Simulation summary

With r2SCAN meta-GGA, we obtain for the (120) surface of Al2O3 (Pna21) an E_vac − E_VBM of 6.9 eV.

Calculations on the (110) face of CrMo2F9 (Cmcm, No. 63) with r²SCAN+U yield an E_vac − E_VBM of 7.9 eV.